{"formula": "Sr3Ga2As4", "sg": "C2/c, monoclinic", "case": "carriers: electrons", "xc": "PBEsol, with the gap widened to HSE06's", "electronic dielectric constant with a scissor shift to the HSE06 band gap": 9.4, "static relative permittivity ε_r with the bandgap opened to match HSE06": 19.3}
{"formula": "Zn4TeSe2S", "sg": "I-42m, tetragonal", "xc": "PBEsol, with the gap widened to HSE06's", "electronic dielectric constant with a scissor shift to the HSE06 band gap": 6.3, "static relative permittivity ε_r with the bandgap opened to match HSE06": 9.7}
{"formula": "Al2S3", "sg": "R-3c, rhombohedral", "xc": "PBEsol, with the gap widened to HSE06's", "electronic dielectric constant with a scissor shift to the HSE06 band gap": 6.4, "static relative permittivity ε_r with the bandgap opened to match HSE06": 13.7}
{"formula": "SrTiN2", "sg": "P4/nmm, tetragonal", "xc": "PBEsol, with the gap widened to HSE06's", "electronic dielectric constant with a scissor shift to the HSE06 band gap": 7.1, "static relative permittivity ε_r with the bandgap opened to match HSE06": 32.5}
{"formula": "ZnAlSbTe", "sg": "R3m, rhombohedral", "xc": "PBEsol, with the gap widened to HSE06's", "electronic dielectric constant with a scissor shift to the HSE06 band gap": 9.6, "static relative permittivity ε_r with the bandgap opened to match HSE06": 12.0}
{"formula": "AgCd2AlSe4", "sg": "I-42m", "xc": "PBEsol, with the gap widened to HSE06's", "electronic dielectric constant with a scissor shift to the HSE06 band gap": 6.1, "static relative permittivity ε_r with the bandgap opened to match HSE06": 9.4}
{"formula": "2H-WS2", "xc": "PBEsol, with the gap widened to HSE06's", "electronic dielectric constant with a scissor shift to the HSE06 band gap": 10.1, "static relative permittivity ε_r with the bandgap opened to match HSE06": 10.2}
{"formula": "NaLiAs2S4", "sg": "P1", "xc": "PBEsol, with the gap widened to HSE06's", "electronic dielectric constant with a scissor shift to the HSE06 band gap": 6.2, "static relative permittivity ε_r with the bandgap opened to match HSE06": 12.6}
{"formula": "CdZn3Se4", "sg": "P-43m, cubic", "xc": "PBEsol, with the gap widened to HSE06's", "electronic dielectric constant with a scissor shift to the HSE06 band gap": 6.3, "static relative permittivity ε_r with the bandgap opened to match HSE06": 9.8}
{"formula": "1T-PtS2", "sg": "P-3m1", "xc": "PBEsol, with the gap widened to HSE06's", "electronic dielectric constant with a scissor shift to the HSE06 band gap": 12.9, "static relative permittivity ε_r with the bandgap opened to match HSE06": 14.0}
{"formula": "HfS2", "sg": "P-3m1", "case": "carriers: holes", "xc": "PBEsol, with the gap widened to HSE06's", "electronic dielectric constant with a scissor shift to the HSE06 band gap": 7.1, "static relative permittivity ε_r with the bandgap opened to match HSE06": 38.1}
{"formula": "Si2BP", "sg": "I-42d, tetragonal", "xc": "PBEsol, with the gap widened to HSE06's", "electronic dielectric constant with a scissor shift to the HSE06 band gap": 10.1, "static relative permittivity ε_r with the bandgap opened to match HSE06": 11.7}